Compound	Space group	Theory	Calculated band gap [eV]
Ag<sub>3</sub>Co<sub>2</sub>Cu<sub>4</sub>In	Amm2, orthorhombic	WC	0.00